Computed values

| Compound | System | Functional | Weight of Cl-centered 3p orbitals in the vertical-ionization hole orbital [%] | Weight of Sn-centered 5s orbitals in the vertical-ionization hole orbital [%] | Weight of Sn-centered 5p orbitals in the vertical-ionization hole orbital [%] | Weight of C-centered 2p orbitals in the vertical-ionization hole orbital [%] | r_rms (ionized orbital, vertical ionization) [angstrom] |
|---|---|---|---|---|---|---|---|
| gaseous SnCl2(C2H4) | name: dichloro(ethylene)tin | ωB97M-V//ωB97X-D3(BJ) | 40 | 31 | 19 | 7 | 2.2 |